Formula, Space group, Case, Functional, Calculated band gap [eV], lab value
(110)-oriented CaMgAuIn surface, C2/m, 4.1 Å film, rMS-RPBEl, 0.00, -
scheelite-type potassium tetraoxotechnetate(VII), -, "(001) face, 12.6 Å film", HSE, 4.78, -
(100)-oriented TiNi2Cu surface, Pmmn, 4.2 Å film, GGA-PBEsol, 0.00, -
(001)-oriented Tl2HgBr4 surface, C2/m, 7.7 Å film, HSE, 3.49, -
(001)-oriented AgAsS surface, Pnma, 11.8 Å film, HLE17, 0.00, -
TlNbOBr4, C2, "isolated sheet, 1 layer", SCAN+rVV10, 1.52, -
nickel(IV) oxide, P63mc, "isolated sheet, 3 layers", LDA, 0.98, -
(110)-oriented inverse Heusler Mn2CoSb surface, -, 8.3 Å film, HSE03, 0.00, -
(11-20)-oriented Zn2In2O5 surface, R3m, 5.2 Å film, HSE, 2.26, Zn2In2O5 (phase not stated): band gap 2.8 eV (n-type conducting)
ordered Cs0.5K0.5NaSe, P4mm, -, B1WC, 2.87, -
(100)-oriented ordered Mg0.4Zn0.6S surface, I-4m2, 3.9 Å film, HSE, 4.14, -
PdAuAgIn, I-4m2, "(100) surface, 10.4 Å film", r²SCAN, 0.00, -